{"compound": "ZrP2O6H2", "space_group": "P-3m1", "system": "ε_biax = +1.6% in the (0001) plane", "method": "HLE17", "calculated minimum direct band gap [eV]": 4.496}
{"compound": "MgZnS2", "space_group": "P-4m2", "system": "ε_biax = -0.75% in the (001) plane", "method": "evGW0@PBEsol", "calculated minimum direct band gap [eV]": 4.274}
{"compound": "Hg2Cd3Se4Te", "space_group": "Imm2", "method": "HSE06 hybrid DFT", "calculated minimum direct band gap [eV]": 0.572}
{"compound": "Mg2Hg2SSe3", "space_group": "R3m", "method": "r2SCAN+rVV10", "calculated minimum direct band gap [eV]": 0.406}